HSE06-D3(BJ)//r2SCAN+rVV10 run on OH-terminated α-cristobalite SiO2(101), 4.9 single SiOH/nm², reaction OH* + CF3COOH → O2CCF3* + H2O (surface group's replacement), 1.63 nm² cell (remark: not checked against measurements; a higher saddle may lie on the way; the saddle covers only a later part of the step; the saddle covers only part of the step) finished: energy barrier of the reverse surface reaction, from adsorbed products = 0.66 eV
HSE06 run on o-HfO2 (Pca2_1), complex of substitutional nitrogen on the oxygen site and substitutional scandium on the hafnium site, charge +1, spin 1/2, on the O site with 3 Hf at a mean 2.10 Å, about C1 symmetry, nucleus: Sc with 6 O at 1.99 to 2.27 Å and 1 N at 2.08 Å, part of the defect, 2.08 Å from the atom with the most spin (remark: transition-metal guests' couplings missed their lab check; the electron may be partly the host's own) finished: ⁴⁵Sc isotropic hfc constant = -8.28 MHz, axial anisotropic part b of the scandium-45 hyperfine tensor (A∥ = a + 2b) = 3.38 MHz